Formula  Symmetry  Functional  Result
Cu2Rb2Si8O19  P2_1/m  r2SCAN+U  2p-projected electron count per O site in the occupied bands 5.2; DOS-weighted average of E − E_VBM over occupied O 2p states -3.38 eV
PtPdSc2Sb2  Pm  r²SCAN  5s-projected electron count per Sb site in the occupied bands 1.6; DOS-weighted average of E − E_VBM over occupied Sb 5s states -10.30 eV; 5p-projected electron count per Sb site in the occupied bands 3.8; DOS-weighted average of E − E_VBM over occupied Sb 5p states -3.62 eV